N on O's site in amorphous In-Ga-Zn oxide (In:Ga:Zn = 2:1:1), at an O site originally bonded to Ga at 1.84 Å, Zn at 1.86 Å, In at 2.14 Å by r²SCAN (remark: a learned potential made the glass; not checked against measurements, and a related check on crystals missed; a single hole may be bound too weakly; one site in one model; includes a lasting rearrangement of the glass) -> defect correlation energy U_eff -0.43 eV
CHCCHC on O-precovered Ir(111) (5.8 O/nm²), periodic surface cell of 1.03 square nanometres by RPBE//rev-vdW-DF2 (remark: the same calculation in rev-vdW-DF2 missed its lab check on clean surfaces) -> energy of formation from CH$_{4}$(g) and H$_{2}$(g) 6.81 eV, shift in adsorption energy vs. the clean surface (positive if weaker) 1.12 eV
the product complex of the gas-phase ligand exchange NbCl5 + AlH3 → NbHCl4 + AlH2Cl, singlet by ωB97X-D3(BJ) -> interatomic distance R(Nb-Cl) for the bond cleaved during the reaction 4.35 Å, MBO of the Nb–Cl bond that breaks in the reaction 0.00, interatomic distance R(Al-H) for the bond cleaved during the reaction 2.68 Å, MBO of the Al–H bond that breaks in the reaction 0.00, r(Nb–H) for the bond made in the reaction 1.71 Å, Mayer bond order (MBO) of the Nb–H bond created during the reaction 0.92
a-SiO$_{2}$ with 4.1 F/nm², reaction F* + aniline → NHPh* + HF, lateral cell area 1.45 nm², under 10 Pa of gas by transition-state theory on r2SCAN+rVV10 (remark: this method missed its lab check on sticking probabilities; one patch of a glass that a learned potential made; the slab has a lower form) -> log10 of the net rate per site in s⁻¹ at 150 °C, ignoring competing reactions -9.4, log10 of the net rate per site in s⁻¹ at 250 °C, ignoring competing reactions -7.9, log10 of the net rate per site in s⁻¹ at 350 °C, ignoring competing reactions -6.8, log10 of the net rate per site in s⁻¹ at 450 °C, ignoring competing reactions -5.9
a-Al$_{2}$O$_{3}$ with an OH site density of 7.2 sites/nm², reaction nPrCOOH → C4H7O2* + H* (nPrCOOH = butanoic acid), 1.11 nm² periodic slab model by r2SCAN+rVV10 (remark: one patch of a glass that a learned potential made; the slab has a lower form) -> H–O separation at the saddle point for the bond that forms 1.24 Å, O–H separation at the saddle point for the bond that breaks 1.19 Å, lower limit on the imaginary-mode wavenumber at the TS 320 cm^-1
gallium(III) antimonide (space group F$\bar{4}$3m), non-dissociated 60° dislocation, Burgers vector 1/2⟨110⟩, line along ⟨110⟩, glide plane (111), core structure: Ga core: glide set, with a 5/7 ring and a single period; Sb core: glide set, with a 5/7 ring and its core atoms paired along the line, dipole array with cores 21 Å apart by r²SCAN (remark: not checked against measurements) -> smallest Ga-Sb bond distance at the Ga core 2.58 Å, longest Ga–Sb bond length in the Ga dislocation core 2.84 Å, Ga–Ga bond distance in the Ga core 2.43 Å
clean Cu(111), Ge atom (in Ge2H5; bonded to 2 H and Ge, and to 3 Cu of the surface) of reacted Ge2H6 (split into Ge2H5 (on Cu) and H (on Cu)), surface concentration Γ = 1.14 nm⁻² by r2SCAN ΔSCF on r2SCAN+rVV10 geometries (remark: not checked against measurements; a 3p hole stands in for the 3d one; other products may be lower) -> work-function-corrected Ge 3d5/2 BE shift (adsorbate-free surface Φ added) relative to Ge bonded to 3 H and Ge in gas-phase Ge$_{2}$H$_{6}$ -2.19 eV, initial-state component of the Ge 3d5/2 binding-energy shift with respect to Ge bonded to 3 H and another Ge in the free Ge$_{2}$H$_{6}$ molecule (vacuum-referenced by adding the adsorbate-free surface's work function) 0.83 eV, Ge 3d5/2 binding-energy shift due to final-state screening (relative to Ge with bonds to 3 H and Ge in Ge$_{2}$H$_{6}$ vapour, after adding the adsorbate-free surface's work function) -3.02 eV
Cl-transfer step from adsorbed Al(CH$_{3}$)$_{3}$Cl to the Rh(211) surface, Al(CH$_{3}$)$_{3}$Cl* → Al(CH$_{3}$)$_{3}$* + Cl* by rev-vdW-DF2 (remark: the saddle is mainly another motion than the bond's breaking; further bonds break past the saddle) -> breaking Al-Cl bond distance at the TS 2.60 Å, imaginary frequency of the transition state (magnitude, rigid slab) 146 cm^-1, net Bader charge on the adsorbate in the activated complex -0.41 e, ΔZPE‡ (forward) -0.02 eV
otherwise H-covered Si(001)-2×1, band of the Ge-H stretch of GeH2 bonded to two Si (the lower in wavenumber of 2 such; one mode per cell) at the reacting site before the step Cl* + H* → HCl(g) (with both atoms from the first of two neighbouring top atoms that aren't dimerised (SiH-Cl and GeH-H); each site atom also has an outer H), 2.4 nm² cell by r2SCAN+rVV10 -> ν̃_harm 2083 cm^-1, anharmonic vibrational frequency in the Morse approximation 2003 cm^-1, harmonic wavenumber with deuterium substituted for hydrogen 1481 cm^-1
BClI$_{2}$ → BI$_{2}$ + Cl (gas phase) by CCSD(T)//ωB97X-D3(BJ) (remark: not checked against measurements) -> energy required to break the bond at T = 0 K 4.87 eV
SiN:H (Si-rich, amorphous, H content 13 at.%, model Si$_{52}$N$_{56}$H$_{16}$), reaction Si-Si + H2O → Si-OH + H-Si of one molecule with one Si-Si bond, averaged over 3 representative bonds by PBE0-D3(BJ) on r2SCAN+rVV10 geometries (remark: the same calculation in r2SCAN+rVV10 missed its lab check on reaction energies; the glass is a bond-switching model; many such bonds gave no path; at some sites the attacked bond doesn't fully break) -> E(product) − E(empty glass) − E(free molecule) -0.05 eV
H-transfer step from adsorbed CH$_{2}$CH$_{2}$OH to the W(110) surface, CH$_{2}$CH$_{2}$OH* → CH$_{2}$CHOH* + H* by rev-vdW-DF2 (remark: this method missed its lab check) -> energy barrier for the surface reaction from the adsorbed initial state 0.34 eV
the reaction dmap* → CH3N(CH3)CH2C(CH3)O* + H* on Ni-terminated δ-Ni2Si(100) (axes b < a < c), dmap: 1-dimethylamino-2-propoxide by r2SCAN+rVV10//rev-vdW-DF2 (remark: the same calculation in rev-vdW-DF2 missed its lab check) -> energy barrier for the surface reaction from the adsorbed initial state 1.14 eV
Li$_{2}$ZnSi (space group P6$_{3}$/mmc), geometry optimized at the r²SCAN level by PBEsol + Boltzmann transport with a constant mean free path (remark: the same calculation in r2SCAN missed its lab check; so anisotropic that a polycrystal's value can lie far from the mean) -> ordinary R$_{H}$ at 295 K (H ∥ a, low-field limit, negative if electron-like) -17.1 ×10⁻¹⁰ m³/C, low-field ordinary R$_{H}$ (295 K, H ∥ c) 16.5 ×10⁻¹⁰ m³/C, direction-averaged ordinary low-field Hall coefficient R$_{H}$ at 295 K (negative for electrons) -5.93 ×10⁻¹⁰ m³/C
a shorted capacitor of wurtzite Al0.67Sc0.33N (0001) between Pt(111) electrodes, 8 cation planes thick, ordered alloy with zigzag chains of the rarer cation, fcc Pt strained to fit the film, abrupt single-domain model, with 1/3 N removed and 1/3 O added for each outermost cation at its top interface, polarized toward the top interface by r2SCAN+rVV10 (remark: the same calculation in HSE06 missed its lab check) -> electron barrier height for polarization directed away from the interface 1.80 eV, n-type SBH (polarization into the interface) 1.47 eV, p-type Schottky barrier with polarisation pointing away from the interface 1.42 eV, hole barrier height for polarization directed toward the interface 1.75 eV
monoclinic hafnium(IV) oxide (space group P2$_{1}$/c), Al-on-Hf substitution, direction-averaged, q = +1, n$_{def}$ = 1e20 cm⁻³, carrier-phonon scattering not included by HSE06 (partly with r2SCAN force constants) + T-matrix and Boltzmann transport (remark: the same calculation in r2SCAN missed its lab check on dopants that give free carriers; the defect's scattering is probably a little low; the host's anharmonic force constants fit less well than usual; rough, as a distortion around the defect is nearly unstable) -> lattice thermal conductivity κ$_{L}$ at 300 K for a boundary mean free path of 20 nm 4.40 W/m-K, lattice thermal conductivity κ$_{L}$ at 300 K for a boundary mean free path of 100 nm 6.16 W/m-K, lattice thermal conductivity κ$_{L}$ at 300 K for a boundary mean free path of 1000 nm 8.16 W/m-K
Sc(CH3C(O)CHC(CH2)O)(acac)2 adsorbed on Al/Sc-terminated Al3Sc(111), acac: acetylacetonate by r2SCAN+rVV10//rev-vdW-DF2 (remark: the same calculation in rev-vdW-DF2 missed its lab check) -> E$_{form}$ using solid Sc and CH$_{4}$, H$_{2}$O and H$_{2}$ gases as references 9.06 eV
HNEtMe adsorbed on bare Ge(100), with buckled dimers (p(2×2)), associative (non-dissociative) adsorption at 0.78 nm⁻² by ωB97M-V//r2SCAN+rVV10 (remark: the same calculation in r2SCAN+rVV10 missed its lab check) -> energy of adsorption, negative when adsorption is favorable -1.77 eV
amorphous InGaZnO$_{4}$ generated with a cooling rate of 3 K/ps, O atom (bonded to 1 In, 2 Ga and 1 Zn at 1.83 to 2.27 Å), sample 1, generated by quenching, no defect introduced by r2SCAN with semicore states (remark: such values missed their lab check; a learned potential made the glass) -> ¹⁷O NMR quadrupolar coupling parameter C_Q -2.69 MHz
Hf-alloyed RP Sr$_{3}$Ti$_{2}$O$_{7}$ (2 Ti → Hf per 2 f.u.), lowest arrangement found, stress-free, space group Cc, the ideal Ruddlesden-Popper cell's axes a ≤ b by LDA (remark: the same calculation in r2SCAN+rVV10 missed its lab check; the cell is polar, so this may be a frozen ferroelectric's response) -> soft-mode wavenumber along a 117 cm^-1, frequency of the soft mode polarized along b 117 cm^-1, frequency of the soft mode polarized along c 221 cm^-1, Δε$_{soft}$/ε$_{ion}$ along a 0.15, proportion of the ionic dielectric response along b arising from the soft phonon 0.15, soft-mode fraction of the ionic dielectric constant along c 0.14
Si$_{4}$O$_{5}$N$_{2}$/Si(001) interface, Si dangling bond (backed by three Si, a centre of the Pb family) with added OH near the interface, at a depth of 0.9 Å in the Si from interface 1 by r²SCAN (remark: one site in one model; the site was built around H, so may be tight; a lower structure may be missing; not checked against measurements) -> E$_{bind}$ (>0 = bound) relative to free OH•, charge 0 before and after 3.88 eV, binding energy (positive if bound) relative to a free OH radical (Fermi level at the VBM of Si) 3.88 eV, binding energy (positive if bound) relative to a free OH radical (Fermi level at mid-gap of Si) 3.88 eV, binding energy (positive if bound) relative to a free OH radical (Fermi level at the CBM of Si) 3.88 eV
a free-standing (100) film of 6 cation layers cut from polar orthorhombic (Pca21) HfO2, polar axis c, 1×2 cell, bare, doped with 1 Si for Hf per 51 Å² cell, dopants in the outermost cation layer by one-shot HSE06 on r2SCAN+rVV10 orbitals and geometries (remark: the same calculation in r2SCAN+rVV10 missed its lab check; the doped film is only metastable; includes the doped film's leaving its phase with the dopants in the middle) -> segregation energy E$_{seg}$ with respect to the middle of the film (negative values favor segregation) -0.268 eV per Si
Ti$_{2}$AlN (space group P6$_{3}$/mmc), V_Al–H complex, H coordinated by 3 Ti by r²SCAN -> minimum H-Ti distance 1.93 Å, off-center displacement of H from the vacancy at the nearest ideal Al site 1.34 Å
bare NiAl(110) surface, surface Ni atom (bonded to H, 6 Al and 4 Ni; 0.1 Å below the adsorbate-free surface's top heavy atom) beside reacted GeH4 (split into GeH3 (on Ni) and H (on Ni)), surface concentration Γ = 1.08 nm⁻² by r2SCAN on r2SCAN+rVV10 geometries (remark: other products may be lower) -> ground-state Bader charge of Ni -1.44 e, final-state Bader charge of Ni, including the core-hole charge -0.68 e